clean Mo(110) surface, surface Mo atom (bonded to 10 Mo, and to N of the adsorbate; 0.2 Å above the adsorbate-free surface's top heavy atom) beside intact adsorbed Mo(NMe2)4, coverage 0.89 per nm² by r²SCAN on r²SCAN+rVV10 geometries (remark: partly dissociated, with a bond stretched by over 18%) -> ground-state partial charge on Mo from Bader analysis 0.34 e, net Bader charge of the core-ionized molybdenum atom, core-hole charge included -0.12 e